With LDA, we obtain for a two-dimensional (2D) nanosheet of InAgI2 an E_vac − E_VBM of 5.36 eV.

With GGA-PBEsol, we obtain for a two-dimensional (2D) nanosheet of HfSSe (-1% biaxial strain in its plane) an E_vac − E_VBM of 5.58 eV.

Calculations on a sheet of CdMnCl4 (-1% uniaxial strain in its plane, at right angles to a shortest lattice vector) with GGA-PBEsol yield an E_vac − E_VBM of 6.22 eV.

With r²SCAN, we obtain for a two-dimensional (2D) nanosheet of SrBrI (remark: doubtful) an E_vac − E_VBM of 7.36 eV.

Calculations on a two-dimensional (2D) nanosheet of HfSe2 (hafnium diselenide) with GGA-PBEsol yield an E_vac − E_VBM of 5.61 eV.

With PBEsol+D3(BJ), we obtain for a two-dimensional (2D) nanosheet of GaInS2 (remark: doubtful) an E_vac − E_VBM of 6.22 eV.

With PBE0@PBE, we obtain for a two-dimensional (2D) nanosheet of Bi2SeTe2 an E_vac − E_VBM of 5.98 eV.

Calculations on a two-dimensional (2D) nanosheet of GeSe (germanium selenide) (+3% biaxial strain in its plane) with HSE yield an E_vac − E_VBM of 5.27 eV.